Simulation summary

## theta-Al₂O₃, magnesium-for-aluminum substitution paired with a silicon-for-aluminum substitution, charge 0, C1 symmetry, local vibrational mode: the only one, mainly a stretch of O-Si
r2SCAN results
remark: its lab check passed, but had no case like this; may lie within the host's longitudinal optical band
Δω_harm (²⁸Si→³⁰Si at defect Si): -11.3 cm-1
harmonic isotopic shift on replacing ¹⁶O with ¹⁸O at a site 1.61 Å from the defect's Si: -25.5 cm-1

## monoclinic HfO₂ (P2₁/c, no. 14), silicon-for-hafnium substitution paired with a zirconium-for-hafnium substitution, charge -1, C1 symmetry, local vibrational mode: the highest of 2, mainly a stretch of O-Si
r2SCAN results
remark: its lab check passed, but had no case like this
Δω_harm (²⁸Si→³⁰Si at defect Si): -4.1 cm-1
harmonic isotopic shift on replacing ¹⁶O with ¹⁸O at a site 1.67 Å from the defect's Si: -34.0 cm-1

## GaAs, nitrogen-for-arsenic substitution paired with a silicon-for-gallium substitution, charge -1, Cs symmetry, local vibrational mode: the 3rd highest of 5
r2SCAN results
isotopic shift in harmonic frequency on replacing the defect's ¹⁴N with ¹⁵N: -2.5 cm-1
Δω_harm (²⁸Si→³⁰Si at defect Si): -5.5 cm-1

## diamond-cubic Ge (Fd-3m), C on Ge's site next to a vacancy of Ge, at the measured lattice, charge -2, C3v symmetry, local vibrational mode: the only one, 2-fold degenerate
r2SCAN results
harmonic vibrational frequency shift on substituting ¹³C for the defect's ¹²C: -23.3 cm-1

## cubic Y2O3 (Ia-3), Zr on Y's site next to interstitial O, charge -1, C1 symmetry, local vibrational mode: the highest of 3, mainly a stretch of Zr-O
r2SCAN results
remark: its lab check passed, but had no case like this
Δω_harm (¹⁶O → ¹⁸O at the defect O): -12.2 cm-1

## hexagonal La₂O₃, silicon-for-lanthanum substitution paired with a lanthanum monovacancy, charge -2, C1 but nearly Cs symmetry, local vibrational mode: the 3rd highest of 5
r2SCAN results
remark: its lab check passed, but had no case like this
Δω_harm (²⁸Si→³⁰Si at defect Si): -12.2 cm-1

## bixbyite In2O3 (Ia-3), C on O's site next to Sn on In's site, charge 0, C1 symmetry, local vibrational mode: the only one
r2SCAN results
remark: its lab check passed, but had no case like this
harmonic vibrational frequency shift on substituting ¹³C for the defect's ¹²C: -26.1 cm-1

## cubic diamond (C), substitutional nitrogen atom paired with interstitial hydrogen, charge +1, C3v symmetry, local vibrational mode: the only one, mainly a stretch of N-H
r2SCAN results
remark: rough, as the stretch pulls hard on its neighbours
H→D isotope shift of the defect's harmonic vibrational frequency: -733.0 cm-1
harmonic frequency ratio r = ω(H)/ω(D) for deuterium substitution of the defect's hydrogen: 1.393

## 2H-MoS2 (P63/mmc), N on S's site next to Ta on Mo's site, 2H polytype, at the measured lattice, charge -1, Cs symmetry, local vibrational mode: the highest of 3, mainly a stretch of Ta-N
r2SCAN results
isotopic shift in harmonic frequency on replacing the defect's ¹⁴N with ¹⁵N: -18.6 cm-1

## wurtzite GaN (P63mc), Fe on Ga's site next to Si on Ga's site, charge 0, C1 symmetry, local vibrational mode: the 7th highest of 8, in a phonon gap
r2SCAN results
remark: its lab check passed, but had no case like this
Δω_harm (²⁸Si→³⁰Si at defect Si): -5.8 cm-1

## HfZrO₄ (Pc, no. 7), titanium-for-hafnium substitution paired with interstitial hydrogen, polar orthorhombic phase, Hf and Zr in alternate (001) planes, charge 0, C1 symmetry, local vibrational mode: the highest of 3, mainly a stretch of O-H
r2SCAN results
H→D isotope shift of the defect's harmonic vibrational frequency: -986.7 cm-1
harmonic frequency ratio r = ω(H)/ω(D) for deuterium substitution of the defect's hydrogen: 1.375
harmonic isotopic shift on replacing ¹⁶O with ¹⁸O at a site 0.97 Å from the defect's H: -11.3 cm-1

## MgO (Fm-3m), Ga on Mg's site next to interstitial H, charge -2, C3v symmetry, local vibrational mode: the highest of 2
r2SCAN results
H→D isotope shift of the defect's harmonic vibrational frequency: -499.8 cm-1
harmonic frequency ratio r = ω(H)/ω(D) for deuterium substitution of the defect's hydrogen: 1.396